Computed values

Al occupying Ru sites at an asymmetric grain boundary in CsCl-type RuAl (Σ = 27, misorientation 35.4°, boundary planes (1 -4 1) and (-11 -4 5)) (lowest arrangement found, 1.77 antisite atoms per nm²) was studied in PBEsol (remark: not checked against measurements), where its mean E_seg per antisite atom (vs. substitutional site in bulk RuAl, negative = bound) equals -1.23 eV.